Simulation summary

Crystal & Case & Method & Remark & A_iso(¹⁷O) [MHz] & ¹⁷O hyperfine tensor eigenvalue closest to zero [MHz] & Principal ¹⁷O hyperfine coupling constant of intermediate magnitude [MHz] & ¹⁷O HFC tensor principal value of greatest magnitude [MHz] \\
\hline
amorphous indium gallium zinc oxide with an atomic ratio of In:Ga:Zn = 3:1:2 & O atom (neighbours Zn at 1.87 Å (which has 3 O), Zn at 1.97 Å (4 O), In at 2.14 Å (6 O); 3.0 Å from the defect) at an O vacancy (charge +1; the missing O was bonded to 1 In, 1 Ga and 2 Zn; nearest metals Ga at 2.0 Å, Zn at 2.1 Å, Zn at 2.3 Å, In at 2.6 Å and Ga at 3.3 Å) & HSE06 on r2SCAN geometries & not checked against measurements; a learned potential made the glass; this form is never the stable one in HSE06 & -12.6 & -7.8 & -7.9 & -22.0 \\
a-InGaZnO4 & O atom (neighbours Ga at 1.84 Å (which has 4 O), Zn at 1.88 Å (4 O), In at 2.16 Å (6 O); 2.37 Å from the defect) at interstitial H (charge 0; as H on metal; nearest metals Zn at 2.0 Å, Ga at 2.3 Å, Ga at 2.5 Å, Zn at 2.6 Å and Zn at 2.7 Å) & LAK on r2SCAN geometries & a learned potential made the glass; the structure isn't a minimum in HSE06; this form is never the stable one in HSE06 & -37.0 & -16.9 & -17.4 & -76.6 \\
amorphous oxide of Ga and Zn in the atomic ratio 1:2 & O atom (neighbours Ga at 1.87 Å (which has 3 O), Zn at 1.94 Å (4 O), Zn at 1.95 Å (3 O); 2.6 Å from the defect) at an O vacancy holding one H (charge 0; as H on metal; the missing O was bonded to 2 Ga and 1 Zn; nearest metals Zn at 1.9 Å, Ga at 2.0 Å, Ga at 2.0 Å, Zn at 2.5 Å and Ga at 3.3 Å) & HSE06 on r2SCAN geometries & not checked against measurements; a learned potential made the glass; it may ionize in a larger cell; this form is never the stable one in HSE06 & -44.0 & -32.6 & -33.1 & -66.2 \\
a-Ga2O3 & O atom (neighbours Ga at 1.87 Å (which has 4 O), Ga at 1.92 Å (4 O), Ga at 2.07 Å (5 O); 2.29 Å from the defect) at an O vacancy (charge +1; the missing O was bonded to 3 Ga; nearest metals Ga at 1.7 Å, Ga at 2.0 Å, Ga at 2.3 Å, Ga at 3.1 Å and Ga at 3.2 Å) & LAK on r2SCAN geometries & not checked against measurements; a learned potential made the glass; this form is never the stable one in HSE06 & -72.3 & -64.8 & -65.1 & -86.9 \\
amorphous In-Ga oxide (In:Ga = 1:1) & O atom (neighbours Ga at 1.93 Å (which has 4 O), Ga at 1.98 Å (5 O), In at 2.26 Å (5 O), In at 2.39 Å (4 O); 4.22 Å from the defect) at an O vacancy holding one H (charge 0; as H on metal; the missing O was bonded to 2 In and 1 Ga; nearest metals Ga at 1.8 Å, In at 2.3 Å, In at 2.6 Å, In at 3.7 Å and In at 3.7 Å) & HSE06 on r2SCAN geometries & not checked against measurements; a learned potential made the glass; it may ionize in a larger cell; this form is never the stable one in HSE06 & -107 & -97.0 & -98.0 & -127 \\
amorphous oxide of Ga and Zn in the atomic ratio 1:1 & O atom (neighbours Ga at 1.86 Å (which has 4 O), Ga at 1.91 Å (3 O), Ga at 1.92 Å (4 O); 3.04 Å from the defect) at an O vacancy (charge +1; the missing O was bonded to 1 Ga and 3 Zn; nearest metals Ga at 1.8 Å, Zn at 2.1 Å, Zn at 2.7 Å, Ga at 2.8 Å and Zn at 3.1 Å) & r²SCAN & not checked against measurements; a learned potential made the glass; this form is never the stable one in HSE06 & -68.9 & -60.8 & -61.1 & -84.7 \\
amorphous indium gallium zinc oxide with an atomic ratio of In:Ga:Zn = 2:1:2 & O atom (neighbours Ga at 1.84 Å (which has 3 O), Zn at 2.01 Å (4 O), In at 2.23 Å (5 O), Ga at 2.31 Å (5 O); 2.82 Å from the defect) at an O vacancy (charge +1; the missing O was bonded to 2 Ga and 1 Zn; nearest metals Ga at 1.6 Å, Ga at 1.9 Å, Zn at 2.1 Å, Zn at 3.0 Å and In at 3.2 Å) & HSE06 on r2SCAN geometries & not checked against measurements; a learned potential made the glass; this form is never the stable one in HSE06 & -38.4 & -28.4 & -28.7 & -58.1 \\
amorphous indium gallium zinc oxide with an atomic ratio of In:Ga:Zn = 2:1:1 & O atom (neighbours Zn at 1.95 Å (which has 4 O), In at 2.27 Å (4 O), In at 2.30 Å (6 O), In at 2.35 Å (6 O); 3.31 Å from the defect) at an O vacancy (charge +1; the missing O was bonded to 2 In and 1 Ga; nearest metals In at 2.0 Å, In at 2.1 Å, Ga at 2.8 Å, Zn at 3.7 Å and Ga at 3.8 Å) & HSE06 on r2SCAN geometries & not checked against measurements; a learned potential made the glass; this form is never the stable one in HSE06 & -40.6 & -30.5 & -30.6 & -60.7 \\
amorphous Ga-Zn oxide (Ga:Zn = 5:1) & O atom (neighbours Ga at 1.81 Å (which has 3 O), Ga at 1.88 Å (4 O), Ga at 1.97 Å (5 O); 1.94 Å from the defect) at an O vacancy (charge +1; the missing O was bonded to 3 Ga; nearest metals Ga at 1.7 Å, Ga at 1.7 Å, Ga at 1.9 Å, Ga at 3.2 Å and Zn at 3.3 Å) & LAK on r2SCAN geometries & not checked against measurements; a learned potential made the glass; this form is never the stable one in HSE06 & -47.3 & -31.6 & -31.9 & -78.5 \\
amorphous oxide of In and Zn in the atomic ratio 1:2 & O atom (neighbours Zn at 1.89 Å (which has 3 O), Zn at 1.99 Å (3 O), Zn at 2.03 Å (4 O), Zn at 2.31 Å (5 O), In at 2.64 Å (6 O); 2.53 Å from the defect) at an O vacancy (charge +1; the missing O was bonded to 3 Zn; nearest metals Zn at 1.7 Å, Zn at 1.8 Å, Zn at 2.1 Å, Zn at 2.9 Å and Zn at 3.2 Å) & LAK on r2SCAN geometries & not checked against measurements; a learned potential made the glass; it may ionize in a larger cell; this form is never the stable one in HSE06 & -41.0 & -29.9 & -30.0 & -63.0 \\
amorphous oxide of Ga and Zn in the atomic ratio 1:5 & O atom (neighbours Zn at 1.91 Å (which has 4 O), Zn at 1.92 Å (5 O), Zn at 1.96 Å (4 O), Zn at 2.22 Å (5 O); 2.51 Å from the defect) at interstitial H (charge 0; as H on metal; nearest metals Zn at 1.8 Å, Zn at 1.8 Å, Zn at 2.7 Å, Zn at 2.9 Å and Zn at 2.9 Å) & LAK on r2SCAN geometries & a learned potential made the glass; this form is never the stable one in HSE06 & -19.6 & -4.7 & -5.0 & -49.2 \\
amorphous oxide of In and Ga in the atomic ratio 2:1 & O atom (neighbours In at 2.12 Å (which has 5 O), In at 2.19 Å (5 O), In at 2.27 Å (5 O), In at 2.45 Å (6 O); 3.26 Å from the defect) at an O vacancy (charge +1; the missing O was bonded to 4 In; nearest metals In at 2.1 Å, In at 2.2 Å, In at 2.3 Å, In at 2.7 Å and Ga at 3.6 Å) & r²SCAN & not checked against measurements; a learned potential made the glass; this form is never the stable one in HSE06 & -56.3 & -42.3 & -42.8 & -83.8 \\